According to HISS, a regular As-As bond with added O near the interface of Al2O3 on As-terminated In0.5Ga0.5As(001) (1.2 Å into the In0.5Ga0.5As from interface 1, the upper As-terminated (001) face of In0.5Ga0.5As against Al2O3) (remark: one site in one model; includes a wider rearrangement of the stack; the same calculation in HSE06 missed its lab check) has a (+1/0) charge transition level above the VBM of In<sub>0.5</sub>Ga<sub>0.5</sub>As of 0.19 eV.